First-principles data

## PbGeAl$_{2}$F$_{10}$ (C2, #5), in the PbGeGa$_{2}$F$_{10}$ lattice
DFT-HSE06 results
calculated bandgap energy: 6.36 eV